First-principles data

low-density a-InGaZnO4 model with ρ = 5.53 g·cm⁻³, O atom (bonded to 1 Ga and 3 Zn at 1.93 to 2.02 Å), quenched sample no. 7, free of defects
functional: r2SCAN
remark: such values missed their lab check; a learned potential made the glass
¹⁷O C_Q: 2.21 MHz
EFG asymmetry parameter η: 0.41